DFT results

DFT-r2SCAN predicts that BaPt2P2 (P4/nmm) has a R at λ = 450 nm of 41 %, a R at λ = 550 nm of 46 %, a R at λ = 633 nm of 46 % and a R at λ = 650 nm of 47 %.
DFT-r2SCAN gives orthorhombic Cu₄Ga₄Y₃ (Immm, #71) an Im ε_inter at ħω = 0.5 eV of 70, an Im ε_inter at ħω = 0.75 eV of 37, an Im ε_inter at ħω = 1 eV of 24, an Im ε_inter at ħω = 1.25 eV of 21, an Im ε_inter at ħω = 1.5 eV of 19 and an Im ε_inter at ħω = 2 eV of 11.
DFT-r2SCAN predicts that trigonal In₇Sr₂ (P3̄m1, #164) has a real part of the dielectric function at 633 nm of -14 and an absorptive part ε_2 of the complex permittivity for 633 nm light of 20.
DFT-r2SCAN predicts that orthorhombic Pt₂Si₃Y₂ (Cmcm, #63) has a DOS at the Fermi level (SOC included) of 0.34 per eV per atom and a cohesive energy including spin-orbit coupling of 5.70 eV per atom.
DFT-r2SCAN gives hexagonal Pt₃YZn₂ (P6₃/mmc, #194) a ħω_p (intraband, unscreened) of 5.07 eV, a minimum unscreened plasma energy over polarizations of 4.07 eV, an energy of the lowest-lying plasmon of 12.60 eV, a −ε′/ε″ (633 nm) of 0.66, an opaque-surface solar absorptance α_sol of 37 % and a visible light transmission (VLT) through a 10 nm film of 37 %.
r2SCAN+rVV10 gives Cs6Br2Cl3F (C2/m) a calculated smallest valence-to-conduction band separation at the same k-point of 5.06 eV.
DFT-r2SCAN predicts that rhombohedral AlAu₄P₁₀ (R3m, #160) has a ρ × λ (worst axis) of 200 ×10⁻¹⁶ Ω m².
r2SCAN+rVV10 gives KLiSe2 (I-42d) an average Bader charge of K of 0.83 e, an average Bader charge of Li of 0.87 e and an average Bader charge of Se of -0.85 e.
DFT-HSE06 predicts that trigonal Mo₂Se₄TaTe₂ (P3m1, #156) has a largest magnitude of the magnetisation integrated over one Ta-centred atomic sphere of 0.32 μB and a largest magnitude of the magnetisation integrated over one Te-centred atomic sphere of 0.12 μB.
DFT-r2SCAN gives rhombohedral O₂RbTl (R3̄m, #166) an effective mass of electrons of 0.32 m₀.
DFT-r2SCAN predicts that FePd4Ag2 (R-3m) has a plasma energy of 5.28 eV, a Fermi velocity v_F (rms) of 5.23 ×10⁵ m/s, a product of resistivity and mean free path of 9.92 ×10⁻¹⁶ Ω m², a min. plasma freq. of 3.30 eV, a Drude plasma energy (maximum over directions) of 6.03 eV and a figure of merit ρλ along the optimal transport axis of 7.59 ×10⁻¹⁶ Ω m².
DFT-r2SCAN gives tetragonal Hf₂MgZn₂ (P4/mbm, #127) an average Bader volume of Mg of 6.7 Å3, an average Bader volume of Hf of 19.4 Å3 and an average Bader volume of Zn of 23.6 Å3.